Computed values

HSE06 predicts that tetragonal RbLiTe [P4/nmm, tetragonal] has a unit cell dimension a of 4.946 Å, a c of 7.956 Å, a D_calc of 3.755 g/cc, a mean nearest-neighbour distance of 3.132 Å and a mean nearest-neighbour (NN) distance of tellurium for a coordination number of 4 of 2.883 Å.